Task: estimate the DD-RSH-CAM result for interstitial F in rhombohedral BaTiO3 in R3m (remark: the guest may have taken a host atom's site; this charge state isn't settled).
Answer: nearest-neighbour F–Ti distance, charge state +3 2.01 Å